{"formula": "amorphous In-Ga-Zn-O (In:Ga:Zn = 5:1:3)", "case": "O atom (bonded to 3 In; 3.91 Å from the defect) at interstitial H (charge +1; as a hydroxyl; nearest metals Ga at 2.3 Å, In at 2.5 Å, Ga at 2.8 Å, In at 2.9 Å and Zn at 3.0 Å)", "xc": "LAK on r2SCAN geometries", "remark": "such values missed their lab check; a learned potential made the glass; includes a lasting rearrangement of the glass", "nuclear quadrupole coupling constant C_Q of ¹⁷O [MHz]": 4.88}
{"formula": "clean In₀.₅Ga₀.₅As(110) surface", "case": "Br atom (bonded to In of the surface) of reacted HBr (split into Br (on In) and H (on As)), adsorption density 0.69 nm⁻²", "xc": "r2SCAN on r2SCAN+rVV10 geometries", "remark": "the alloy is an ordered stand-in; other products may be lower", "ground-state QTAIM charge of Br [e]": -0.61, "Bader charge on core-ionised Br, counting the hole's positive charge [e]": 0.07, "adsorbate's uptake of Bader electrons in response to core ionisation (overstates the charge transfer)": 0.32}
{"formula": "ZnF₂(110) with one added ZnF₂ unit", "case": "ligand transfer F* + SiCl2(CH3)2 → Cl* + SiFCl(CH3)2, which hands Cl to the added Zn atom (originally bonded to 5 F), lateral cell area of 1.65 nm²", "xc": "transition-state theory on ωB97M-V//r2SCAN+rVV10", "remark": "r2SCAN+rVV10 missed its lab check on barriers; the products lie above the transition state", "log10 of the rate constant (s⁻¹) from the adsorbed state at 150 °C": 9.4, "log10 of the rate constant (s⁻¹) from the adsorbed state at 250 °C": 9.8, "log10 of the rate constant (s⁻¹) from the adsorbed state at 350 °C": 10.1}
{"formula": "clean GaP(110)", "case": "reaction Te (adatom) + P (top layer) → Te (top layer) + P (adatom) (an adatom's exchange into the top layer), 1.25 nm² cell", "xc": "rev-vdW-DF2//r2SCAN+rVV10", "remark": "not checked against measurements", "reaction energy ΔE [eV]": 0.45}
{"formula": "Zn interstitial in a-Y₂O₃", "case": "most stable site in each amorphous cell, cell-averaged", "xc": "HSE06 on r2SCAN geometries", "remark": "not checked against measurements; a learned potential made the glass", "(2+/0) charge transition level above the VBM [eV]": 3.64}
{"formula": "hydroxylated (101) face of α-cristobalite SiO₂ with 4.9 OH nm⁻² present as single silanols", "case": "band of the Si-O stretch of OH bonded to Si (mixed with the motion of the slab's own bonds; bend of OH bonded to Si; the higher in wavenumber of 2 such; 4 modes per cell) at the reacting site after the step O-H* + MoCl5 → O-MoCl4* + HCl, lateral cell size 1.6 nm²", "xc": "r2SCAN+rVV10", "remark": "such values missed their lab check in r2SCAN+rVV10; the product may have lower forms", "intensity-weighted mean harmonic frequency [cm⁻¹]": 979, "ν̃_harm with H replaced by ²H [cm⁻¹]": 941}
{"formula": "α-Al₂O₃", "case": "Cd atom occupying an Al lattice site, charge 0, spin 1/2, about C1 symmetry, nucleus: Al with 6 O at 1.84 to 1.97 Å, 1.89 Å from the atom with the most spin", "xc": "PBEsol on HSE06 geometries", "remark": "the isotropic part lacks core polarization", "²⁷Al isotropic hyperfine coupling constant [MHz]": -7.03, "²⁷Al dipolar hyperfine coupling b (A∥ = a_iso + 2b) [MHz]": 0.28}
{"formula": "*BH₃ → *BH₂ + *H on Ru(0001) predosed with chlorine to 6.9 atoms nm⁻²", "case": "simulation cell of 1.02 nm² in the surface plane", "xc": "rev-vdW-DF2", "remark": "this method missed its lab check on clean surfaces' barriers; the saddle has no imaginary mode on a rigid slab; the saddle is mainly another motion than the bond's breaking", "Ea from the adsorbed reactant [eV]": 0.14, "Ea,rev (from separately adsorbed products) [eV]": 0.46, "ΔΔE_TS (covered − clean, each vs. gas phase) [eV]": 1.25}
{"formula": "an N vacancy near the interface of SiO2 on the polar faces of GaN", "case": "0.7 Å into the GaN from interface 2, the N face, (000-1), of GaN against SiO2, at a site bonded to 3 Ga + 1 Si", "xc": "r2SCAN", "remark": "one site in one model; the defect moves or rebonds away from this site; the same calculation in HSE06 missed its lab check", "effective correlation energy U_eff at charge state +1 [eV]": 3.91, "effective correlation energy U_eff at charge state 0 [eV]": -1.40}
{"formula": "an O vacancy in amorphous In-Si-Zn oxide (In:Si:Zn = 3:1:2)", "xc": "HISS", "remark": "a learned potential made the glass; not checked against measurements; leaves out sites that trap nothing; some of its traps are shallow in r2SCAN, and may ionise in a larger cell", "standard deviation of the (+2/0) charge transition level over sites [eV]": 0.54, "std. dev. of ε(+2/0) across sites, each charge state taken after any hop to lower energy [eV]": 0.45, "site-to-site standard deviation of the ε(+2/0) charge-transition level, both charge states at the same site [eV]": 0.60}
{"formula": "In-Zn-O in the amorphous phase (In:Zn at. ratio 5:1)", "case": "O atom (of a hydroxyl; neighbours Zn at 1.91 Å (which has 3 O), Zn at 1.96 Å (4 O); H at 1.000 Å; 1.0 Å from the defect) at interstitial H (charge -1; as a hydroxyl; nearest metals Zn at 2.4 Å, Zn at 2.4 Å, Zn at 2.5 Å, In at 2.5 Å and In at 3.1 Å)", "xc": "LAK ΔSCF on r2SCAN geometries", "remark": "a learned potential made the glass; metals trap two of the electrons, and in HSE06 such forms are almost never as stable as charge +1; includes a lasting rearrangement of the glass; without the cell's charged background, about 0.2 eV higher per unit of positive charge", "O 1s BE shift vs. mean O BE of the defect-free film [eV]": 0.76}
{"formula": "Si0.5Ge0.5(100), with OH on each dimer's Si and H on its Ge, on alternate sides of the row", "case": "band of the Si-O stretch of OH bonded to Si (mixed with the bend of OH bonded to Si; motion of the slab's own bonds; the higher in wavenumber of 2 such; 2 modes per cell) at the reacting site before the step O-H* + MoO2Cl2 → O-MoO2Cl* + HCl, 1.2 nm² cell", "xc": "r2SCAN+rVV10", "remark": "not checked against measurements; one random arrangement of the alloy", "infrared intensity per cell for polarization perpendicular to the surface [km/mol]": 2.1}